Computed values

DFT-r2SCAN run on ZrCrMn [Imma] finished: zirconium 4d density of states at the Fermi energy per eV per zirconium atom = 0.93, chromium 3d density of states at the Fermi energy per eV per chromium atom = 0.55, manganese 3d density of states at the Fermi energy per eV per manganese atom = 0.66
r²SCAN+rVV10 shifted to the HSE06 gap run on C15H12BrFN2O4 [P1] finished: photon energy hν at the 1 per micron onset of direct absorption = 3.99 eV, theoretical energy difference ΔE (absorption onset minus band gap) = 0.08 eV, photon energy hν at the 10 per micron onset of direct absorption = 5.39 eV, linear absorption coefficient (direct transitions, 589 nm) = 0.00 per μm, ideal solar cell efficiency for a 0.5 μm thick absorber with direct absorption only = 0.0 %